{"formula": "indium zinc oxide (amorphous, 2 In per 1 Zn)", "case": "In atom (with a share of the trapped electrons; neighbours O at 2.19, 2.22, 2.26 and 2.27 Å; nearest metal In at 2.85 Å; 2.15 Å from the defect) at an O vacancy (charge 0; the missing O was bonded to 3 In and 1 Zn; nearest metals In at 2.0 Å, In at 2.1 Å, In at 2.5 Å, Zn at 2.8 Å and In at 3.0 Å)", "xc": "DFT (r2SCAN)", "remark": "such values missed their lab check, which had only other elements; a learned potential made the glass; it may ionize in a larger cell; the sign means little, as η is near 1", "¹¹⁵In nuclear quadrupole coupling constant (C_Q) [MHz]": 101, "EFG asymmetry parameter η": 0.76}
{"formula": "SiO₂(101)-supported Nb_6 (α-cristobalite phase, 2.4 –OSiMe3 and 2.4 –OH per nm² of surface)", "case": "most stable configuration found, no reaction with the surface", "xc": "r2SCAN+rVV10", "remark": "this method missed its lab check; may include a change of the surface itself; an atom lies within the surface; rests on an intact structure that is metastable against reacting with the surface", "E_form per atom (vs. bulk metal) [eV]": 2.70, "average binding energy per atom of the supported cluster, free-atom reference (positive = bound) [eV]": 4.06, "energy required to break up into separate 4- and 2-atom clusters on the surface [eV]": 5.10, "energy required to break up into separate 3- and 3-atom clusters on the surface [eV]": 5.77}
{"formula": "bixbyite In₂O₃", "case": "gold incorporated on the indium sublattice, In(S₆) site, charge q = 0, n_def = 1e20 cm⁻³", "xc": "r2SCAN + T-matrix and Boltzmann transport", "remark": "this method missed its lab check", "average phonon-defect scattering rate at 0.5 THz [ns⁻¹]": 0.038, "average phonon-defect scattering rate at 1 THz [ns⁻¹]": 0.55, "average phonon-defect scattering rate at 1.5 THz [ns⁻¹]": 3.0, "average phonon-defect scattering rate at 2 THz [ns⁻¹]": 12, "average phonon-defect scattering rate at 3 THz [ns⁻¹]": 42, "average phonon-defect scattering rate at 4 THz [ns⁻¹]": 53}
{"formula": "bare ZrN(100)", "case": "ordered monolayer of the phosphonic acid C6H7O3P (R-PO(OH)2 → RPO3H* + ½ H2, R = phenyl), 3.82 molecules per nm², 2 per cell", "xc": "optB88-vdW on rev-vdW-DF2 geometries", "remark": "this kind of calculation missed its lab check; such changes were mostly too negative; noisy by about 0.05 eV", "Φ_coated − Φ_uncoated [eV]": 0.03}
{"formula": "monoclinic HfO₂", "sg": "P2₁/c, no. 14", "case": "interstitial fluorine atom complexed with barium incorporated on the hafnium sublattice, ground-state configuration in each charge state", "xc": "DFT (r2SCAN)", "remark": "not checked against measurements", "relaxation volume of the defect with charge -3, electron chemical potential at the VBM [Å³]": 27.3, "charge-state -3 relaxation volume, Fermi level pinned to the conduction band edge [Å³]": 24.7, "dE_f/dε_∥ ((001) biaxial strain, tension positive, charge state -3, EF = E_VBM) [meV/%]": -380, "first derivative of the defect formation energy with respect to tensile strain, [100] uniaxial stress, q = -3, Fermi level pinned at the top of the valence band [meV/%]": -222}
{"formula": "Rh(111) (clean)", "case": "band of the bend of CH bonded to two C and Rh (the 2nd highest in wavenumber of 6 such; one mode per cell) at the reacting site before the step C5H5* + H* → CpH (earlier: CpH dissociates at a bond to H), 1.0 nm² supercell", "xc": "DFT-PBEsol", "remark": "not checked against measurements", "per-cell infrared absorption intensity for light polarized normal to the surface [km/mol]": 0.0}
{"formula": "gallium zinc oxide (amorphous, 1 Ga per 2 Zn)", "case": "Ga atom (bonded to 4 O; 3.25 Å from the defect) at an O vacancy holding one H (charge +1; as H on metal; the missing O was bonded to 2 Ga and 1 Zn; nearest metals Zn at 1.9 Å, Ga at 2.0 Å, Ga at 2.4 Å, Zn at 3.2 Å and Ga at 3.3 Å)", "xc": "DFT (r2SCAN)", "remark": "not checked against measurements; a learned potential made the glass; without the cell's charged background, about 0.2 eV higher per unit of positive charge; with the core hole its sign may differ", "Ga 1s binding energy shift without final-state effects, relative to the Ga average in the defect-free film [eV]": 0.50, "initial-state ΔBE(Ga 1s) vs. the same atom without the defect [eV]": 0.15}
{"formula": "monoclinic ZrO₂", "case": "sulfur incorporated on the oxygen sublattice, charge -1, spin 1/2, on the O site with 3 Zr at a mean 2.09 Å, about C1 symmetry, nucleus: S with 4 Zr at 2.39 to 3.07 Å and 2 O at 2.69 to 2.72 Å, part of the defect, 2.42 Å from the atom with the most spin", "xc": "r2SCAN on HSE06 geometries", "remark": "the isotropic part lacks core polarization", "³³S Fermi contact hyperfine coupling [MHz]": -2.99, "³³S anisotropic hf interaction constant b (A_parallel = a_iso + 2b) [MHz]": -0.12}
{"formula": "amorphous Ga₂O₃", "case": "Ga atom (bonded to 5 O at 1.84 to 2.09 Å), quenched structure 6, no defects", "xc": "r2SCAN with semicore states", "remark": "such values missed their lab check; a learned potential made the glass", "⁷¹Ga C_Q [MHz]": 9.8}
{"formula": "vapor-phase GeH₂ insertion into a bond of SiCl₄ producing GeH₂ClSiCl₃", "xc": "transition-state theory with Eckart tunneling on CCSD(T)//ωB97X-D3(BJ)", "remark": "the same calculation in ωB97M-V missed its lab check on rates; may be far slower at low pressure; its basis overbinds saddles with such heavy atoms, so the barrier is probably too low", "log10 of the high-pressure-limit rate constant (cm³ molecule⁻¹ s⁻¹) at 100 °C": -16.1, "log10 of the high-pressure-limit rate constant (cm³ molecule⁻¹ s⁻¹) at 200 °C": -15.5, "log10 of the high-pressure-limit rate constant (cm³ molecule⁻¹ s⁻¹) at 300 °C": -15.1, "log10 of the high-pressure-limit rate constant (cm³ molecule⁻¹ s⁻¹) at 400 °C": -14.8}
{"formula": "amorphous In-Ga-Zn-O (In:Ga:Zn = 2:3:1)", "case": "Ga atom (bonded to 4 O at 1.83 to 1.86 Å) (the higher in coupling of 2 such), quenched structure 5, no defects", "xc": "LAK on r2SCAN geometries", "remark": "such values missed their lab check; a learned potential made the glass", "⁷¹Ga C_Q [MHz]": -9.0}
{"formula": "substitutional nitrogen impurity (N_O) in an amorphous oxide of In and Zn in the atomic ratio 5:1", "case": "O site with O–In bonds of 2.05, 2.09 and 2.09 Å before defect formation, εF at the CBM, μ = ½E(N₂) and ½E(O₂)", "xc": "HSE06 (relaxed in HSE06)", "remark": "a learned potential made the glass; not checked against measurements, and a related check on crystals missed; one site in one model; may include the glass's own relaxation; includes a lasting rearrangement of the glass", "energy required to form the defect in charge state +1 [eV]": 4.55, "energy required to form the defect in charge state -1 [eV]": 3.82}
{"formula": "interstitial H in amorphous In-Ga-O with an In/Ga atomic ratio of 2/1", "case": "180-atom model no. 3", "xc": "HISS + transition-state theory with r2SCAN prefactors", "remark": "a learned potential made the glass; the activation energy is too high, to judge by measurements", "log10 of the Arrhenius prefactor of the diffusivity in cm²/s for charge +1 between 100 and 400 °C": -0.7}
{"formula": "amorphous In-Ga-Zn-O (In:Ga:Zn = 2:1:3)", "case": "O atom (bonded to 2 In and 2 Zn; 2.47 Å from the defect) at interstitial H (charge -1; as H on metal; nearest metals Ga at 1.6 Å, Zn at 1.9 Å, Zn at 3.1 Å, In at 3.2 Å and In at 3.3 Å)", "xc": "LAK on r2SCAN geometries", "remark": "such values missed their lab check; a learned potential made the glass; usually not the lowest form at this charge; includes a lasting rearrangement of the glass", "¹⁷O quadrupolar coupling constant C_Q [MHz]": 2.17}
{"formula": "isolated Ni adatom on W(110) under 1.5% biaxial tensile strain", "xc": "r2SCAN+rVV10", "shortest interatomic distance to W at the top of the lowest hopping barrier [Å]": 2.34, "saddle-point height over the outermost atom of the clean surface, lowest-energy hopping path [Å]": 1.83, "Bader charge at the saddle point of the lowest-barrier hop [e]": -0.34, "absolute value of the Hirshfeld-projected spin moment on the adatom, easiest-hop TS [Bohr magnetons]": 0.00}
{"formula": "indium zinc oxide (amorphous, 1 In per 5 Zn)", "case": "In atom (bonded to 5 O; 3.05 Å from the defect) at an O vacancy holding two H (charge 0; as two H on metals; the missing O was bonded to 2 In and 2 Zn; nearest metals Zn at 1.9 Å, In at 2.2 Å, In at 2.5 Å, Zn at 2.7 Å and Zn at 3.6 Å)", "xc": "DFT (r2SCAN)", "remark": "such values missed their lab check, which had only other elements; a learned potential made the glass", "¹¹⁵In nuclear quadrupole coupling constant (C_Q) [MHz]": 350, "EFG asymmetry parameter η": 0.73}
{"formula": "ZnO", "case": "interstitial lithium atom complexed with nitrogen incorporated on the oxygen sublattice, charge +1, spin 1/2, about Cs symmetry, nucleus: O with 4 Zn at 1.94 to 2.01 Å, 3.24 Å from the atom with the most spin, mean of 2 alike", "xc": "r2SCAN on HSE06 geometries", "remark": "in a test radical the isotropic part was over 25% off the all-electron value", "¹⁷O A_iso [MHz]": -5.59, "anisotropic ¹⁷O hyperfine coupling constant b (A∥ = a + 2b) [MHz]": -6.62}
{"formula": "HCOO on CH₂CHCH₂-precovered Ir(211) (1.8 CH₂CHCH₂/nm²)", "case": "1.09 nm² surface supercell", "xc": "rev-vdW-DF2", "shortest interfacial O–Ir bond, adsorbate O to surface Ir [Å]": 2.08, "r(O–C) within the adsorbate [Å]": 1.27, "r(C–H) within the adsorbate [Å]": 1.10}
{"formula": "perfect crystal of hcp Ru", "case": "tension normal to (112̄2) at 0 K, lateral lattice fixed, no shear, smallest cell so no slip is possible, tensile stress positive", "xc": "RPBE", "normal stress at 18% strain [GPa]": 42.4, "normal stress at 19.5% strain [GPa]": 42.5, "normal stress at 20.25% strain [GPa]": 42.4, "normal stress at 21% strain [GPa]": 42.2, "normal stress at 24% strain [GPa]": 41.1, "normal stress at 27% strain [GPa]": 39.6}
{"formula": "hexagonal TiB₂", "sg": "P6/mmm, no. 191", "case": "AlB₂-type crystal, [21̄1̄0] tensile test, cell otherwise free to relax", "xc": "DFT-PBEsol", "remark": "the same calculation in r2SCAN missed its lab check; in r2SCAN an instability sets in before the peak", "ideal tensile strength (ITS, first local maximum in true stress) [GPa]": 78.0}
{"formula": "interstitial B at the Σ5 (210)[001] symmetric tilt grain boundary in fcc Cu", "case": "coverage of 1 B per 0.14 nm² of grain boundary, strained in tension perpendicular to the boundary at 0 K without Poisson contraction, 30-site bicrystal supercell with a smallest lateral dimension of 3.6 Å and boundaries separated by 12 Å", "xc": "DFT (r2SCAN)", "remark": "not checked against measurements; usually a few % past an instability", "σ_ideal (peak normal tensile stress) [GPa]": 21.6}
{"formula": "the reaction H2O* → OH* + H* on Mo(110) precovered with 1.7 C6H6 per nm²", "case": "1.75 nm² cell", "xc": "r2SCAN+rVV10//rev-vdW-DF2", "remark": "the same calculation in rev-vdW-DF2 missed its lab check on clean surfaces' barriers; the clean surface's cell may differ in width", "TS energy shift, covered minus clean surface, gas-referenced [eV]": 0.09}
{"formula": "OH⁻-induced Si-O bond cleavage of the Si(CH₂CH₂CF₃)(OH)₂-OSiH₃ cluster (low-k film or silane monolayer model) in aqueous solution", "case": "extra explicit waters: 3, etchant: 1 M, mechanism: associative", "xc": "r2SCAN-D4/SMD//B3LYP-D4", "remark": "this method missed its lab check", "overall free-energy barrier ΔG‡ (25 °C, largest climb from the reactants or any earlier minimum) [kJ/mol]": 54.3, "log10 k (Eyring, per bond, k in s⁻¹, 25 °C, 1 M etchant)": 3.3}
{"formula": "O at an interstitial site in amorphous In-Ga-Zn oxide (In:Ga:Zn = 1:1:2 at. ratio)", "case": "where the defect of charge 0 is a peroxide species, first O coordinated to Ga at 1.89 and 1.97 Å, second to Zn at 2.10 Å and In at 2.14 Å", "xc": "DFT (r2SCAN)", "remark": "a learned potential made the glass; not checked against measurements, and a related check on crystals missed; one site in one model; includes a lasting rearrangement of the glass", "E(0/-2) - E_VBM [eV]": 0.33}
{"formula": "β-Si₃N₄", "case": "nitrogen vacancy complexed with carbon incorporated on the nitrogen sublattice, on N bonded to 3 Si at 1.74 Å on average and N bonded to 3 Si at 1.74 Å on average, magnetization 0 μB per cell at charge -2 and 1 μB per cell at charge -3", "xc": "HISS", "remark": "the pair isn't bound at some charges; such values missed their lab check", "lattice relaxation energy in charge state -2, starting from the relaxed structure of charge state -3 [eV]": 0.99, "Huang–Rhys factor on the q = -2 potential energy surface, starting from the q = -3 structure": 15, "effective vibrational quantum ħΩ at charge -2 along the generalized coordinate Q between charge states -2 and -3 [meV]": 56, "lattice relaxation energy in charge state -3, starting from the relaxed structure of charge state -2 [eV]": 0.87, "Huang–Rhys factor on the q = -3 potential energy surface, starting from the q = -2 structure": 14, "effective vibrational quantum ħΩ at charge -3 along the generalized coordinate Q between charge states -2 and -3 [meV]": 52}
{"formula": "SiH2(NHtBu)2 adsorbed on bare Ti(0001)", "case": "coverage 0.64 per nm², intact", "xc": "r2SCAN+rVV10", "remark": "the slab's magnetism is unchecked; the slab's magnetism is probably much exaggerated; at best metastable, as a reacted form is lower in r2SCAN+rVV10", "adsorbate-induced work function change [eV]": -1.03, "magnitude of the net Hirshfeld spin moment on the adsorbate [Bohr magnetons]": 0.74}
{"formula": "gaseous Ni(CO)3(NH3)", "case": "name: amminetricarbonylnickel", "xc": "binary-encounter-Bethe (BEB) theory on G0W0 levels//ωB97X-D3(BJ)", "remark": "not checked against measurements", "peak total electron-impact ionisation cross-section [Å²]": 17.0, "electron energy at the ionization cross section maximum [eV]": 98}
{"formula": "Ge(100)(2×1)-H, one H atop each dimer atom", "case": "etch step (*Ge)2(*GeH)GeCl + Cl(g) → (*Ge)2GeCl2 + *GeH• (Cl• breaking the Ge-Ge dimer bond), surface unit cell of 1.28 nm²", "xc": "rev-vdW-DF2//r2SCAN+rVV10", "remark": "r2SCAN+rVV10 missed its lab check on barriers; a barrierless path may exist; a lower path may exist; its electronic state is in doubt; semilocal DFT tends to lower or remove radicals' barriers; the etchant has already bound at the start; the saddle may be that of another motion; without the halogen atom's spin-orbit coupling", "ETS − E_separated reactants [eV]": -1.73}
{"formula": "gallium zinc oxide (amorphous, 5 Ga per 1 Zn)", "case": "O atom (bonded to 3 Ga and 1 Zn; 3.45 Å from the defect) at interstitial H (charge +1; as a hydroxyl; nearest metals Ga at 2.4 Å, Zn at 2.5 Å, Zn at 2.5 Å, Ga at 2.6 Å and Ga at 2.8 Å)", "xc": "DFT (r2SCAN)", "remark": "not checked against measurements; a learned potential made the glass; without the cell's charged background, about 0.2 eV higher per unit of positive charge; with the core hole its sign may differ", "O 1s binding energy shift without final-state effects, relative to the O average in the defect-free film [eV]": 0.07, "initial-state ΔBE(O 1s) vs. the same atom without the defect [eV]": 0.10}
{"formula": "amorphous In-Ga-Zn-O (In:Ga:Zn = 1:3:6)", "case": "Zn atom (bonded to 4 O at 1.92 to 2.08 Å), quenched structure 5, no defects", "xc": "LAK on r2SCAN geometries", "remark": "such values missed their lab check; a learned potential made the glass", "C_Q(⁶⁷Zn) [MHz]": 22.5}
{"formula": "AlN", "case": "germanium incorporated on the aluminum sublattice complexed with beryllium incorporated on the aluminum sublattice, ground-state configuration in each charge state", "xc": "DFT (r2SCAN)", "remark": "its two charges lie on unlike sites or axes; one charge would lose its carrier to a band; not checked against measurements", "E(+1/0) - E_VBM [eV]": -0.01, "dε(+1/0)/dP, referenced to the VBM [meV/GPa]": -16, "linear pressure coefficient of E_CBM − ε(+1/0) [meV/GPa]": 58}
{"formula": "La_Ru substitutional defect in amorphous Ru₇₀Ta₃₀", "case": "avg. over sites", "xc": "RPBE on r2SCAN geometries", "remark": "not checked against measurements; a learned potential made the glass; some hops differ from the host atom's; only 1 site gave a value; sites were chosen for an easy hop of the host's atom", "Eb(solute–V_Ru), neighbouring pair, positive for attraction [eV]": 2.36}